Calculated properties

crystal & case & theory & length of the O–B bond at the defect center in a supercell of 64 lattice sites with single-k-point sampling [Å] \\
\hline
Ge (germanium) & B–O defect pair (B_Ge–O_i), at the measured lattice, charge -1, C1 but nearly Cs symmetry & RPBE & 1.381 \\